A neutral P vacancy (site 3 of 3) in alpha-Zn3P2 (space group #137) (40-atom cell, P-rich) was studied in PBE, where its formation enthalpy equals 2.3 eV.
A neutral native O interstitial in monoclinic ordered Hf0.5Zr0.5TaO4 (space group #6) (24-atom cell, from the pure elements) was studied in r2SCAN, where its formation enthalpy equals -2.9 eV.
A neutral Ga vacancy in beta-GaSe (space group #194) (32-atom cell, Se-rich) was studied in MACE-MPA-0+D3(BJ) (machine-learned potential), where its formation enthalpy equals 1.3 eV.
A neutral Si vacancy (site 3 of 4) in IrPt2PdSi4 (space group Pm) (under +2% of biaxial strain in the (001) plane (on the ordered crystal's own axes), 32-atom cell, from the pure elements) was studied in LDA (remark: doubtful: it includes the strain energy of another functional's geometry), where its formation enthalpy equals 3.0 eV.
A neutral O vacancy (next to 1 Si) in orthorhombic ordered Sn0.5Ge0.25Si0.25O2 (space group #47) (24-atom cell, from the pure elements) was studied in PBE, where its formation enthalpy equals 3.1 eV.
Within SevenNet-l3i5 (machine-learned potential), a neutral O vacancy (site 1 of 4) in monoclinic ordered YTa0.5Nb0.5O4 (space group #5) (24-atom cell, from the pure elements) is found to have a formation enthalpy of 6.1 eV.
A neutral N vacancy (next to 2 Hf, 2 Ti and 2 Zr) in monoclinic ordered Hf0.4Zr0.2Ti0.4N (space group #12) (30-atom cell, from the pure elements) was studied in r²SCAN+SOC (remark: doubtful: it includes the strain energy of another functional's geometry), where its formation enthalpy equals 3.4 eV.
Within SevenNet-0 (machine-learned potential), a neutral native Br interstitial in matlockite-type BaFBr (space group #129) (24-atom cell, from the pure elements) (remark: doubtful) is found to have a formation enthalpy of 1.5 eV.
A neutral Sr vacancy in hexagonal Li4Sr (space group #194) (30-atom cell, Li-rich) was studied in MACE-MPA-0 (machine-learned potential), where its formation enthalpy equals 1.4 eV.
Within r2SCAN, a neutral Li interstitial in Ti5SiN8 (space group I-4) (28-atom cell, from the pure elements) is found to have a formation enthalpy of 0.0 eV.
A neutral Ni vacancy in perovskite KNiF3 (40-atom cell, from the pure elements) was studied in r2SCAN (remark: doubtful), where its formation enthalpy equals 4.7 eV.
A neutral Be-on-Ge antisite (site 2 of 2) in monoclinic BeGeAsP (space group #6) (32-atom cell, from the pure elements) was studied in PET-OMat-S (machine-learned potential), where its formation enthalpy equals 0.3 eV.
Within PBEsol, a neutral O vacancy (next to 1 Hf and 2 Ru) in orthorhombic HfRu2IrO8 (space group #47) (24-atom cell, from the pure elements) (remark: doubtful: it includes the strain energy of another functional's geometry) is found to have a formation enthalpy of 4.1 eV.
A neutral O vacancy (site 1 of 6) in monoclinic ordered W0.5Mo0.5O3 (space group #7) (32-atom cell, from the pure elements) was studied in PBEsol, where its formation enthalpy equals 3.8 eV.
A neutral As-on-Pd antisite in tetragonal CaPd2As2 (space group #139) (25-atom cell, from the pure elements) was studied in MS2 (remark: doubtful: it includes the strain energy of another functional's geometry), where its formation enthalpy equals 2.0 eV.
Within WC, a neutral P vacancy in rhombohedral ordered In0.5Ga0.5P0.5As0.5 (space group #160) (28-atom cell, from the pure elements) (remark: doubtful: it includes the strain energy of another functional's geometry) is found to have a formation enthalpy of 2.7 eV.